formula; space group; method; remark; formation energy [eV per atom]
Sr3Zn4Si2; C2/m; SCAN+rVV10; doubtful: it includes the strain energy of another functional's geometry; -0.38